DFT results

r²SCAN+SOC run on (110)-oriented LaAgZn₂ surface in Fm3̄m, cubic, 4.8 Å thin film finished: electronic density of states near the Fermi level (within about 0.2 eV) = 0.551 states/eV per atom
GGA-PBEsol run on Fe₁₀Si, (100) slab, film thickness ~10 Å finished: electronic density of states near the Fermi level (within about 0.2 eV) = 0.985 states/eV per atom, DOS spin polarization near EF = -14.07 %, largest atomic spin magnetic moment = 2.858 Bohr magnetons
r²SCAN run on (101)-oriented VMo₂B₂ surface in P4/mbm, tetragonal, 9.6 Å thin film finished: electronic density of states near the Fermi level (within about 0.2 eV) = 0.507 states/eV per atom
r²SCAN run on CoPt in I41/amd, (001) surface, 9.4 Å film finished: electronic density of states near the Fermi level (within about 0.2 eV) = 0.742 states/eV per atom, DOS spin polarization near EF = -74.74 %, largest atomic spin magnetic moment = 2.205 Bohr magnetons
MS-PBEl run on Y₃Pd₂ in P4/mbm, tetragonal finished: electronic density of states near the Fermi level (within about 0.2 eV) = 0.797 states/eV per atom
GGA-PBEsol run on (100)-oriented La₂Pd₂Te surface in P4/mbm, tetragonal, 11.7 Å thin film finished: electronic density of states near the Fermi level (within about 0.2 eV) = 0.473 states/eV per atom
r²SCAN+rVV10 run on ScTiIrNi in F4̄3m, cubic finished: electronic density of states near the Fermi level (within about 0.2 eV) = 0.790 states/eV per atom, mean magnitude of the group velocity on the Fermi surface = 3.478 10⁵ m/s
r²SCAN run on TiTaSb in I4/mmm, (001) surface, 7.1 Å film finished: electronic density of states near the Fermi level (within about 0.2 eV) = 0.639 states/eV per atom
optPBE-vdW run on Heusler Rh₂NiSn finished: electronic density of states near the Fermi level (within about 0.2 eV) = 1.278 states/eV per atom, mean magnitude of the group velocity on the Fermi surface = 1.878 10⁵ m/s, DOS spin polarization near EF = -68.27 %, largest atomic spin magnetic moment = 0.575 Bohr magnetons
GGA-PBEsol run on (112̄0)-oriented HfTi₂C₂ surface in R3̄m, rhombohedral, 9.4 Å thin film finished: electronic density of states near the Fermi level (within about 0.2 eV) = 0.737 states/eV per atom
HSE run on MgSc2Au2 in P4/mbm, (100) surface, 7.6 Å film finished: electronic density of states near the Fermi level (within about 0.2 eV) = 0.555 states/eV per atom
GGA-PBEsol run on Sc₃Rh₂Pt in P4/mmm, tetragonal (remark: doubtful) finished: electronic density of states near the Fermi level (within about 0.2 eV) = 0.472 states/eV per atom